First-principles data

beta-Ge3N4; MS2; volume: 12.4 Å³/atom